Computed values

* reaction between adsorbed Al(N(CH3)2)3 and adsorbed RuCl2(CO)3 yielding Al(N(CH3)2)3Cl and RuCl(CO)3 adsorbates on aluminum-terminated RuAl(100): harmonic transition-state theory on optB88-vdW//rev-vdW-DF2 (remark: the same calculation in rev-vdW-DF2 missed its lab check on barriers; close to its periodic image, so may depend on the cell's size; further bonds break past the saddle) log10 of the site-normalized forward rate constant in s⁻¹ at unit coverages, 200 °C 1.1, log10 of the site-normalized forward rate constant in s⁻¹ at unit coverages, 300 °C 3.0, log10 of the site-normalized forward rate constant in s⁻¹ at unit coverages, 400 °C 4.3, log10 of the reverse rate constant in s⁻¹ at 300 °C, per site at unit coverages -1.7
* dissociative electron ionisation of isolated Mo(CO)2(N2) (products: Mo(CO)(N2), CO⁺, 2 e⁻): r2SCAN-D4//ωB97X-D3(BJ) (remark: not checked against measurements; a ground state's spin is unsure) thermodynamic energy threshold E_thr at 0 K 16.33 eV
* B20Na3 (Cmmm), relaxed using the r2SCAN functional, c the shortest axis and b the longest: r2SCAN average Fermi velocity 6.86 ×10⁵ m/s
* Ga/Lu co-substituted wurtzite AlN with cation-site fractions of 12.5% Ga and 12.5% Lu, zero stress, one Al36Ga6Lu6N48 special quasirandom structure (SQS): HSE06 static dielectric constant in the c-plane, strain-clamped 8.55, static dielectric constant along c at fixed strain 10.29